Computed values

We ran SCAN on Zn_Al (site 4 of 7) in WAl4 intermetallic [Cm] (1 in 24) and found that its electronic DOS in a window of about ±0.4 eV centered on the Fermi energy is 0.345 states/eV per atom.
When C_O in delafossite CoPdO2 (1 in 14) is calculated with r²SCAN, the substitution energy is 4.60 eV.